With GGA-PBEsol, we obtain for Zn3Si [Pmm2] (on the lattice of Cu3Si) an electronic density of states near the Fermi level (within about 0.2 eV) of 0.311 states/eV per atom and an average v_F of 10.90 10⁵ m/s.

With LDA, we obtain for TiV3C4 [Pmm2] a formation enthalpy of 0.1 eV per atom.

With GGA-PBEsol, we obtain for Cd1 Hg1 S2 [C2] (remark: doubtful) an average electronic part of the relative permittivity of 9.584 and a directionally averaged long-wavelength refractive index of 3.096.

Calculations on wurtzite AlN [P63mc] (-2.25% biaxial strain in the (11-20) plane) with r²SCAN yield a theoretical energy band gap of 5.0 eV. Measurements on unstrained AlN (hexagonal, P63mc) find a band gap of 6.28 eV (0 K).

Calculations on Co1 Hf1 P1 [P-6m2] with HSE06 yield a Debye temperature from elastic constants of 404.6 K.

With GGA-PBEsol, we obtain for Au6 In1 [C2/m] an atomic volume of 18 Å³ per atom.

Calculations on Mo2 V3 [R-3m] (uniaxial strain ∥ [0001]: -0.75%) with GGA-PBEsol yield a lowest zone-centre optic mode frequency (negative when imaginary) of 209.0 1/cm.

With HISS, we obtain for In1 Lu1 Se2 [R3m] (-0.5% (0001) biaxial strain) a theoretical smallest valence-to-conduction band gap at the same k-point of 2.562 eV, an E(ε) − E(0) of 0.377 meV per atom and an average in-plane stress (σ_xx + σ_yy)/2 (tensile > 0) of -0.434 GPa.

With r²SCAN+D3(BJ)-ATM, we obtain for Ag2 I4 Te1 [I4/m] a formation enthalpy of -0.4 eV per atom.

With SevenNet-l3i5 (machine-learned potential), we obtain for Au1 Ga1 Y1 Zn2 [I-4m2] an atomic volume of 19 Å³ per atom.

Calculations on Lu1 Mo5 [P4/mmm] with HSE12+SOC yield an atomic volume of 17 Å³ per atom.

With PET-OMat-S (machine-learned potential), we obtain for MnPtNi2 [I-4m2] a highest Gamma-point phonon wavenumber of the calculated cell of 259.1 1/cm.